Simulation summary

Calculations on the band of the O-H stretch of weakly hydrogen-bonded OH bonded to Si (the lower in wavenumber of 2 such; 3 modes per cell) at the reacting site before the step O-SiMe3* + BCl3 → O-BCl2* + SiMe3Cl (earlier: SiMe3(NMe2) binds at O-H and loses NMe2 as HNMe2) on SiO2(101) (α-cristobalite, 4.9 single silanols/nm²) (lateral cell size 1.6 nm²) with rev-vdW-DF2 (remark: not checked against measurements) yield an infrared intensity (per cell, field normal to the surface) of 44 km/mol.

Calculations on the aqueous cleavage of the Si-F bond of Si(OH)3-F by water (6 further explicit waters, in pure water, associative path) with ωB97M-V/SMD//B3LYP-D4 (remark: this method missed its lab check) yield a gas-phase electronic part of the Gibbs energy barrier at 25 °C of -16.7 kJ/mol, a continuum solvation part of the Gibbs energy barrier at 25 °C of 16.1 kJ/mol, a zero-point part of the Gibbs energy barrier at 25 °C of 14.1 kJ/mol, a thermal enthalpy part of the Gibbs energy barrier at 25 °C of -7.6 kJ/mol and an entropic (-TΔS) part of the Gibbs energy barrier at 25 °C of 62.0 kJ/mol.

Calculations on substitutional In complexed with substitutional Te in diamond cubic Si (Fd-3m) (charge 0, spin 1/2, about C3v symmetry, nucleus: Si with 3 Si at 2.33 to 2.34 Å and 1 Te at 2.61 Å, with the most spin, mean of 3 alike) with HSE06 (remark: the cell is far too small for this state; the isotropic part lacks core polarization) yield an isotropic ²⁹Si hyperfine coupling a of -12.0 MHz and an axial ²⁹Si hyperfine coupling b (A∥ = a + 2b) of -8.56 MHz.

Calculations on the reaction N-H* + ZnEt2 → N-ZnEt* + C2H6 (first ligand exchange) on aminated monoclinic HfO2(001), with 3.8 bridging NH2 and 3.8 bridging OH per nm² (1.06 nm² cell) with r²SCAN+rVV10 yield a highest occupied level of the slab (before the step, relative to vacuum) of -6.02 eV, a lowest unoccupied level of the slab (before the step, relative to vacuum) of -1.79 eV and a change in the cell's outward dipole (at the transition state, from the surface before the step) of -0.04 e Å.

With RPBE on r²SCAN+rVV10 geometries, we obtain for a polar Pca2_1 Hf0.5Zr0.5O2(001) slab between the (110) faces of two molybdenum electrodes shorted together (8 cation planes thick, ordered alloy, bcc Mo strained to fit the film, single domain, polarization counted from cubic fluorite, with In in place of all the outermost cations and 1/2 O removed for each outermost cation at its top interface, polarized away from the top interface) (remark: not checked against measurements; an interface reacted) a shift of the top interface's electron barrier from the stoichiometric interface's of 1.64 eV.

With r²SCAN+rVV10 on rev-vdW-DF2 geometries, we obtain for an ordered monolayer of the alcohol C12H26O (R-OH → RO* + ½ H2, R = dodecyl) on bare Co(0001) (4.76 molecules per nm², 1 per cell) (remark: not checked against measurements) a reaction energy per molecule (from the uncoated surface and the gas, negative if favourable) of -1.95 eV and a work function of the uncoated surface of 5.12 eV.

With TASK on r²SCAN geometries, we obtain for O-doped GaAlAs2 (P-4m2, 3.12% of As sites substituted, 6.8×10²⁰ cm⁻³) (ordered alloy, periodic neutral dopants, undoped r2SCAN lattice, site symmetry m, no SOC) (remark: not checked against measurements; another form is close in energy, and other methods may prefer it) an energy of the conduction valley at Γ relative to the band edge (undoped host) of 0.160 eV, a change on doping in the energy of the conduction valley at Γ relative to the band edge of -0.096 eV, an energy of the conduction valley at 0.94 of the way from Γ to M relative to the band edge (undoped host) of 0.352 eV and a change on doping in the energy of the conduction valley at 0.94 of the way from Γ to M relative to the band edge of 0.025 eV.

With PBEsol, we obtain for a step-edge kink (close-packed B step with triangular microfacets) on the (111) facet of cubic Rh (Fm-3m) (unreconstructed kinked (17 19 9) surface with 7.7 Å terraces and a kink every 12.0 Å, mean over Rh sites with CN = 11 (r_cut = 3.20 Å)) an outward displacement from the bulk site (normal to the vicinal surface) of 0.03 Å, a mean change in its bond lengths from the bulk of -0.2 % and a centre of its occupied d states (relative to the Fermi level) of -2.94 eV.